Task: estimate the HSE06 result for KPH2 (Imm2) (remark: without LO-TO splitting).
Answer: maximum zone-center phonon frequency (no LO-TO splitting) 2354 1/cm

Task: estimate the PBEsol result for Ba2IrZnO6 (Fm-3m) (+2% (001) biaxial strain) (remark: not the ground state; without LO-TO splitting).
Answer: maximum zone-center phonon frequency (no LO-TO splitting) 723 1/cm

Q: What does r²SCAN give for Ca2Ag (I4/mmm)?
A: The electronic DOS in a window of about ±0.2 eV centered on the Fermi energy is 0.830 states/eV per atom, the mean carrier speed at the Fermi energy is 4.644 10⁵ m/s, the Drude ħω_p (rms average over x, y and z) is 4.893 eV, the intraband plasma frequency ωp (E ∥ ab) is 4.840 eV, the c-axis Drude plasma frequency is 4.997 eV and the directionally averaged resistivity–mean free path product is 13.46 10⁻¹⁶ Ω m².

Task: estimate the r²SCAN result for Cd4Zn4S5Se3 (R3m).
Answer: volume per atom 24 Å^3/atom

Q: What does LDA give for TiRhNiCu (Pmmm) (fixed HfRhNiCu cell)?
A: The magnetic moment is 0.0 Bohr magnetons per atom.

Task: estimate the r²SCAN result for CdHgZn5Se7 (R3m).
Answer: formation energy -0.7 eV per atom

Task: estimate the LDA result for PtAg3Zn4 (P4/mmm).
Answer: electronic DOS in a window of about ±0.2 eV centered on the Fermi energy 0.291 states/eV per atom

Task: estimate the r²SCAN result for NiInGe (F-43m).
Answer: λe-ph 0.405 and average distance an electron travels between collisions at room temperature 10.63 nm